First-principles data

When tricarbonyl(trimethylenemethane)ruthenium adsorbed on a full inhibitor layer of butanal (bound by butanal → C4H7O* + ½ H2; 4.0 per nm²), less one molecule per cell, on bare W(110) (1.48 nm² cell) is calculated with transition-state theory on optB88-vdW//r2SCAN+rVV10 (remark: not checked against measurements; it binds more strongly between the inhibitors; with estimated vibrations), the Arrhenius activation energy of molecular desorption at 250 °C is 1.21 eV, the log10 of the first-order rate constant for molecular desorption in s⁻¹ at 150 °C is 6.3, the log10 of the first-order rate constant for molecular desorption in s⁻¹ at 250 °C is 9.1 and the log10 of the first-order rate constant for molecular desorption in s⁻¹ at 350 °C is 11.0.

When Mo(CO)6 adsorbed on a full inhibitor layer of pyridine (bound by pyridine → pyridine*; 0.9 per nm²) on a-Al2O3 (7.2 OH/nm²) (1.11 nm² cell) is calculated with transition-state theory on ωB97M-V//r2SCAN+rVV10 (remark: not checked against measurements; one patch of a glass that a learned potential made; the slab has a lower form; with estimated vibrations), the Arrhenius activation energy of molecular desorption at 250 °C is 0.83 eV, the log10 of the first-order rate constant for molecular desorption in s⁻¹ at 150 °C is 6.5, the log10 of the first-order rate constant for molecular desorption in s⁻¹ at 250 °C is 8.4 and the log10 of the first-order rate constant for molecular desorption in s⁻¹ at 350 °C is 9.7.

When tetrakis(ethylmethylamido)hafnium adsorbed on a full inhibitor layer of trimethoxy(propyl)silane (bound by Si(nPr)(OMe)3 + H* → SiC5H13O2* + CH4O; 2.8 per nm²), less one molecule per cell, on a-SiO2 (4.1 OH/nm²) (1.45 nm² cell) is calculated with transition-state theory on optB88-vdW//r2SCAN+rVV10 (remark: not checked against measurements; crowded by its periodic images; one patch of a glass that a learned potential made; the slab has a lower form; with estimated vibrations), the Arrhenius activation energy of molecular desorption at 250 °C is 1.53 eV, the log10 of the first-order rate constant for molecular desorption in s⁻¹ at 150 °C is 2.2, the log10 of the first-order rate constant for molecular desorption in s⁻¹ at 250 °C is 5.7 and the log10 of the first-order rate constant for molecular desorption in s⁻¹ at 350 °C is 8.1.

When bis(acetylacetonato)dicarbonylruthenium adsorbed on a full inhibitor layer of (dimethylamino)trimethylsilane (bound by SiMe3(NMe2) → SiC5H14N* + ½ H2; 1.9 per nm²), less one molecule per cell, on clean Ru(0001) (1.57 nm² cell) is calculated with transition-state theory on rev-vdW-DF2//r2SCAN+rVV10 (remark: not checked against measurements; with estimated vibrations), the Arrhenius activation energy of molecular desorption at 250 °C is 2.20 eV, the log10 of the first-order rate constant for molecular desorption in s⁻¹ at 150 °C is -5.9, the log10 of the first-order rate constant for molecular desorption in s⁻¹ at 250 °C is -0.8 and the log10 of the first-order rate constant for molecular desorption in s⁻¹ at 350 °C is 2.6.

When H2O adsorbed on a full inhibitor layer of hexamethyldisilazane (bound by SiMe3(NHSiMe3) + H* → SiC3H9* + SiC3H11N; 2.5 per nm²) on amorphous HfO2 with 6.7 OH per nm² (1.19 nm² cell) is calculated with transition-state theory on ωB97M-V//r2SCAN+rVV10 (remark: r2SCAN+rVV10 missed its lab check on layers' densities and losses; one patch of a glass that a learned potential made), the Arrhenius activation energy of molecular desorption at 250 °C is 0.92 eV, the log10 of the first-order rate constant for molecular desorption in s⁻¹ at 150 °C is 5.6, the log10 of the first-order rate constant for molecular desorption in s⁻¹ at 250 °C is 7.7, the log10 of the first-order rate constant for molecular desorption in s⁻¹ at 350 °C is 9.1 and the log10 of the first-order rate constant for molecular desorption in s⁻¹ at 450 °C is 10.1.